Simulation summary

monoclinic ZnCuP$_4$O$_{12}$ [C2/c] was studied in HSE06 hybrid DFT, where its calculated E$_g$ (direct) equals 4.37 eV. triclinic NiP$_2$F$_{12}$ [P$\bar{1}$] was studied in HSE06 hybrid DFT, where its calculated E$_g$ (direct) equals 6.36 eV. Within r2SCAN meta-GGA, monoclinic Ca$_5$SrS$_6$ [C2/m] is found to have a calculated E$_g$ (direct) of 3.40 eV. Within HSE06 hybrid DFT, monoclinic MnCeLi$_2$Cl$_8$ [P2/m] is found to have a calculated E$_g$ (direct) of 1.55 eV. K2BiNpO6 [Fm-3m] was studied in r2SCAN meta-GGA, where its calculated E$_g$ (direct) equals 0.69 eV and its calculated E$_g$ (with SOC) equals 0.59 eV. orthorhombic PbRa$_3$Se$_4$ [Cmmm] was studied in HSE06 hybrid DFT, where its calculated E$_g$ (direct) equals 2.83 eV, its calculated E$_g$ (with SOC) equals 2.38 eV and its calculated minimum direct band gap with spin-orbit coupling equals 2.40 eV. Within HSE06 hybrid DFT, AcZn2VN4 [I-42m] is found to have a calculated E$_g$ (direct) of 2.74 eV, a calculated E$_g$ (with SOC) of 2.37 eV and a calculated minimum direct band gap with spin-orbit coupling of 2.73 eV. Within HSE06 hybrid DFT, trigonal Ac$_2$GeBr$_2$ [P$\bar{3}$m1] is found to have a calculated E$_g$ (direct) of 0.93 eV, a calculated E$_g$ (with SOC) of 0.83 eV and a calculated minimum direct band gap with spin-orbit coupling of 0.86 eV. tetragonal Ba$_3$SiS$_5$ [I4/mcm] was studied in HSE06 hybrid DFT, where its calculated E$_g$ (direct) equals 3.15 eV and its calculated E$_g$ (with SOC) equals 3.15 eV. Within HSE06 hybrid DFT, orthorhombic NbPaO$_5$ [P222$_1$] is found to have a calculated E$_g$ (direct) of 4.01 eV, a calculated E$_g$ (with SOC) of 3.99 eV and a calculated minimum direct band gap with spin-orbit coupling of 3.99 eV. Within HSE06 hybrid DFT, tetragonal GaFe$_2$AgTe$_4$ [I$\bar{4}$2m] is found to have a calculated E$_g$ (direct) of 2.07 eV. Within r2SCAN+U+rVV10, orthorhombic C$_3$H$_7$MnNO$_7$ [P2$_1$2$_1$2$_1$] is found to have a calculated E$_g$ (direct) of 3.69 eV. monoclinic V$_2$MnNiO$_7$ [C2] was studied in HSE06 hybrid DFT, where its calculated E$_g$ (direct) equals 2.49 eV. Within r2SCAN meta-GGA, monoclinic Cr$_2$MnSe$_3$S [Cm] is found to have a calculated E$_g$ (direct) of 0.95 eV. Within HSE06 hybrid DFT, orthorhombic AuLiS [Fddd] is found to have a calculated E$_g$ (direct) of 2.22 eV, a calculated E$_g$ (with SOC) of 1.90 eV and a calculated minimum direct band gap with spin-orbit coupling of 1.90 eV. Ca3GaN3 [P63/m] was studied in HSE06 hybrid DFT, where its calculated E$_g$ (direct) equals 2.14 eV and its calculated E$_g$ (with SOC) equals 1.86 eV.